Computed values

| Compound | Space group | Theory | Remark | Magnetic moment [μB per atom] |
|---|---|---|---|---|
| KAlS<sub>2</sub> | Pna2<sub>1</sub>, #33 | r²SCAN | - | 0.00 |
| W3Be2B2 | Immm | r²SCAN | - | 0.00 |
| La<sub>3</sub>YI<sub>2</sub>O<sub>12</sub>Cl<sub>2</sub> | P2<sub>1</sub>2<sub>1</sub>2, #18 | r²SCAN | - | 0.00 |
| RbTiIO<sub>6</sub> | P312, #149 | r²SCAN | - | 0.00 |
| BaNb2O6 | R3m | r²SCAN | - | 0.00 |
| KSbO2 | Ama2 | r2SCAN+rVV10 | - | 0.00 |
| YRu2As2 | I4/mmm | r2SCAN+rVV10 | - | 0.00 |
| LuThO<sub>3</sub>Cl | P4/nmm, #129 | optB86b-vdW | - | 0.00 |
| marcasite-type RuP2 | Pnnm | r²SCAN | - | 0.00 |
| Ba2Ge5Si3O18 | P-6 | r2SCAN+rVV10 | - | 0.00 |
| K<sub>6</sub>PdTe<sub>2</sub> | P-62m, #189 | r2SCAN+rVV10 | - | 0.00 |
| NaSn<sub>2</sub>F<sub>5</sub> | P-1, #2 | r2SCAN+rVV10 | - | 0.00 |
| Ni3Sn | P63/mmc | r²SCAN | - | 0.00 |
| Na<sub>4</sub>Mg<sub>5</sub>Se<sub>5</sub>Cl<sub>4</sub> | Pmn2<sub>1</sub>, #31 | r²SCAN | - | 0.00 |
| BrF3 | Cmc21 | r²SCAN | - | 0.00 |
| CaPd2Ge2 | I4/mmm | r²SCAN | - | 0.00 |
| TlLaO<sub>2</sub> | R-3m, #166 | r²SCAN | - | 0.00 |
| Cs<sub>2</sub>GaSbCl<sub>6</sub> | Fm-3m, #225 | r2SCAN+rVV10 | - | 0.00 |
| Tl<sub>2</sub>InBr<sub>2</sub>Cl | P-3m1, #164 | r2SCAN+rVV10 | - | 0.00 |
| FeB-type YCu | Pnma | r²SCAN | - | 0.00 |
| Tl<sub>2</sub>FeBrF<sub>4</sub> | P4/mmm, #123 | r²SCAN | - | 0.00 |
| PdIn | P6/mmm | r²SCAN | - | 0.00 |
| AuSbTe | C2/c, #15 | r2SCAN+D4 | - | 0.00 |
| KGaH<sub>3</sub> | P-1, #2 | r2SCAN+rVV10 | - | 0.00 |
| BaB<sub>2</sub>C<sub>4</sub> | Amm2, #38 | r²SCAN | - | 0.00 |
| LuGaH | Cmcm, #63 | r2SCAN+rVV10 | - | 0.00 |
| ZrNbCN | P4/mmm, #123 | r²SCAN | - | 0.00 |
| CaIn<sub>2</sub>S<sub>4</sub> | P-3m1, #164 | LDA | - | 0.00 |
| K<sub>2</sub>TeS<sub>2</sub> | Cmc2<sub>1</sub>, #36 | r²SCAN | - | 0.00 |
| CsCu<sub>2</sub>I<sub>3</sub> | Cmcm, #63 | HSE06 | - | 0.00 |
| La<sub>3</sub>P<sub>2</sub> | Immm, #71 | r2SCAN+rVV10 | the magnetic order is undecided | 0.06 |
| BaTaNbO<sub>6</sub> | Pmc2<sub>1</sub>, #26 | r²SCAN | - | 0.00 |